Crystal; Space group; System; Method; Remark; N↑ − N↓ in the atom's Voronoi cell [electrons]
Si-I; -; Si_i, charge +1, spin 1/2, about C3v symmetry, nucleus: Si with 4 Si at 2.38 to 2.39 Å, 2.79 Å from the atom with the most spin; r²SCAN on HSE06 geometries; this charge is never the stable one; 0.013
4H-SiC; P63mc; As on Si's site next to interstitial C, 4H polytype, charge 0, spin 1/2, on the hexagonal site of Si, about Cs symmetry, nucleus: Si with 5 C at 1.85 to 2.16 Å, 2.16 Å from the atom with the most spin, mean of 2 alike; PBEsol on HSE06 geometries; -; 0.037
monoclinic HfO2; P21/c; F_O, charge 0, spin 1/2, on the O site with 3 Hf at a mean 2.08 Å, about C1 symmetry, nucleus: Hf with 7 O at 2.05 to 2.24 Å, 3.38 Å from the atom with the most spin; DD-PBE0 on HSE06 geometries; -; 0.030
β-Si3N4; P63/m; Zn on Si's site, charge -1, spin 1/2, about Cs symmetry, nucleus: Si with 4 N at 1.73 to 1.74 Å, 3.34 Å from the atom with the most spin, mean of 2 alike; PBEsol on HSE06 geometries; -; 0.001
quartz (SiO2); P3221; Va_Si, charge -3, spin 1/2, about C1 symmetry, nucleus: Si with 4 O at 1.61 to 1.62 Å, part of the defect, 3.88 Å from the atom with the most spin; HSE06; HSE06, which gave the structure, may spread the hole too far; 0.000